First-principles data

| Crystal | Space group | Case | Theory | Result |
|---|---|---|---|---|
| barium tetragermanate-type BaSi4O9 | P321 | 300 K | r²SCAN | κ-weighted median phonon group velocity for transport along the most conductive direction 2.4 km/s; median lifetime of the phonons responsible for heat conduction along the easiest heat-flow direction 5.5 ps |
| O5 Ta2 | Cm | 600 K | r²SCAN | frequency ω at which the normalized cumulative κ_L of 100 nm grains reaches 50% 62 cm^-1; frequency ω at which the normalized cumulative κ_L of 100 nm grains reaches 90% 566 cm^-1 |